{"formula": "α-quartz SiO2", "sg": "P3221", "case": "Zr on Si's site next to interstitial O, charge -1, spin 1/2, about C1 symmetry, nucleus: O with 1 Si at 1.79 Å, 1 O at 2.04 Å and 1 Zr at 2.06 Å, part of the defect and with the most spin", "xc": "r2SCAN on HSE06 geometries", "oxygen-17 quadrupole coupling constant (QCC) [MHz]": -8.11, "N↑ − N↓ in the atom's Voronoi cell [electrons]": 0.572}